Compound & Space group & System & Theory & Remark & Result & expt. \\
\hline
trigonal Nb2Ru9Ta & P-3m1 & - & MACE-MPA-0 (machine-learned potential) & - & bulk modulus 254 GPa & - \\
rutile O2Ti(110) & P42/mnm & film thickness 13.0 Å & PBE+U & - & calculated smallest direct gap 2.420 eV & bulk O2Ti (rutile, P42/mnm): smallest direct gap = 3.2 eV \\
As2Se3 & C2/m & sheet, 2 layers & PBE & - & CBM depth below vacuum 4.39 eV & - \\
cubic ILi & Fm-3m & - & PBEsol+D3(BJ) & - & E_f -1.57 eV atom⁻¹ & formation enthalpy = -65.07 kcal/mol, or -1.411 eV/atom (298 K) \\
alpha-Cl3Ti & - & - & LDA & - & electronic density of states near the Fermi level (within about 0.2 eV) 0.596 states/eV per atom; electron spin polarization in an energy window around EF 95.73 %; max. atomic spin moment ms 0.992 μB & - \\
RbAlHf2S6 & P4/mmm & - & mBJ & doubtful & direction-averaged hole mass mh (harmonic mean) 0.985 mₑ & - \\
Mn2ZnS3 & Immm & (001) surface, 5.3 Å film & PBEsol & not the ground state & avg. NN distance rNN 2.436 Å; film thickness (nucleus to nucleus) 3.555 Å; shortest interatomic distance 2.381 Å & - \\
GaAl4P5 & Cm & neutral Al vacancy (site 3 of 4), 30-atom cell, from the pure elements & r2SCAN+D3(BJ) & doubtful: it includes the strain energy of another functional's geometry & defect formation enthalpy ΔHf 5.68 eV & - \\
tetragonal Al2PtRh & P4/mmm & - & PBE & - & a 3.122 Å; lattice constant c 5.804 Å; ρ_calc 10.33 g/cm³; avg. NN distance rNN 2.632 Å; shortest interatomic distance 2.621 Å & - \\
GaAl2P3 & - & (010) film, about 12 Å thick ({110} on the underlying cubic axes) & PBE+D3 & - & calculated smallest direct gap 1.794 eV & - \\
orthorhombic ordered W0.5Mo0.5(110) & Cmme & film thickness 6.4 Å & PET-OMat-S (machine-learned potential) & - & specific surface energy 3.23 J m⁻² & - \\
alpha-GaLiO2(11-20) & - & film thickness 8.7 Å & PBEsol & - & CBM depth below vacuum 3.37 eV & - \\
orthorhombic Si2Sr & Fddd & - & PBE+D3(BJ) & doubtful & electronic density of states near the Fermi level (within about 0.4 eV) 0.295 states/eV per atom & - \\
AlSb & F-43m & (110) surface, 13.2 Å film & PBE+D3(BJ) & - & calculated energy gap 0.72 eV & bulk AlSb (sphalerite, F-43m): band gap = 1.6 eV (298 K) \\
Nb2CN & P-6m2 & (11-20) surface, 8.9 Å film & PBE & - & electronic density of states near the Fermi level (within about 0.2 eV) 0.653 states/eV per atom & - \\
orthorhombic O5Ta2(010) & Cmmm & film thickness 6.6 Å & r2SCAN & - & VBM depth below vacuum 5.91 eV & - \\
1T-Se2Sn & P-3m1 & sheet, 3-layer & r2SCAN+rVV10 & - & VBM depth below vacuum 6.25 eV & - \\
rocksalt PbS & - & point defect v_S^0, Pb-rich case, periodic cell with 32 atoms & PBEsol & doubtful: it includes the strain energy of another functional's geometry & defect formation enthalpy ΔHf 1.19 eV & - \\
B8N4AsP3 & R3m & - & PBEsol & - & alloy formation enthalpy from the R3m parent compounds B2NP and B2NAs 5.805 meV atom⁻¹ & - \\
tetragonal ordered Zr0.5Ti0.5O2(100) & I-4m2 & film thickness 3.9 Å & r2SCAN+D3(BJ) & - & CBM depth below vacuum 3.42 eV & - \\
trigonal CuI & P3m1 & sheet, 1 ML & HSE06 & - & CBM depth below vacuum 2.29 eV & CuI (F-43m): electron affinity = 3 eV \\
monoclinic ordered Cd0.5Mg0.5S0.75Te0.25 & Pm & - & r2SCAN & - & highest zone-center phonon frequency of the computed cell 367.3 cm^-1 & - \\
tetragonal ordered Zn0.5Cd0.5O & P-4m2 & - & PBEsol & - & volume per atom 13.9 A^3/atom & - \\
trigonal AlGa3N6Sc2 & P3m1 & point defect Ca_Sc (site 1 of 2), 16.7% Ca substitution & PBEsol & - & a 3.059 Å; lattice constant c 14.79 Å; average distance from the impurity site to the 6 nearest atoms 2.299 Å; ΔV_atom/V_atom 1.689 % & - \\